According to ωB97X-D3(BJ), the gas-phase protolysis Cu(iPr-amd) + CH3CH(CH3)OH → Cu(CH3CH(CH3)O) + HiPr-amd (HiPr-amd: N,N'-diisopropylacetamidine, iPr-amd: N,N'-diisopropylacetamidinate) has a Cu-N distance (reacting bond in the first reactant) of 2.02 Å, a Cu-N Mayer bond order (reacting bond in the first reactant) of 0.97, a Hirshfeld charge on the Cu in the first reactant of 0.36 e, a H-O distance (reacting bond in the second reactant) of 0.96 Å and a H-O Mayer bond order (reacting bond in the second reactant) of 0.98.